Calculated properties

formula  symmetry  theory  computed band gap [eV]
C6H8Br2O2S  P-1  r2SCAN+rVV10  3.48
ordered KI0.2Br0.8  I4/mmm  HSE06  5.13
Ca2CuHfSe5  Cmc21  HSE06  0.00
In3PaBr7  Cm  HSE06  2.88
NH4N2SO2F5  P21/m  r2SCAN+rVV10  4.29
Eu4Bi2O  I4/mmm  r2SCAN+rVV10  0.00
Y3ZrO  Pm-3m  r2SCAN  0.00
Nb2WZn  P4/mmm  r2SCAN  0.00
ordered Cs0.6Na0.4Br  Immm  HSE06  5.38
Rb4CuZn3F12  I4/mmm  HSE06  4.13
Mg3Pd2Cu  P4/mmm  r2SCAN  0.00
Sc3Ru2Cd  P4/mmm  r2SCAN  0.00
Na3LiAg4Cl8  R-3m  r2SCAN  3.07
Y10NiZn3  P63/mmc  r2SCAN  0.00
In2GaAlS4  I-4  HSE06  1.99
diamminedichlorocadmium  C2/m  r2SCAN+rVV10  4.14